Simulation summary

We ran r2SCAN+rVV10 on MgRhSb (F-43m) and found that its theoretical band gap is 0.00 eV.
We ran r2SCAN+rVV10 on LiAl(CO<sub>3</sub>)<sub>2</sub> (R-3) and found that its energy of formation is -2.15 eV per atom.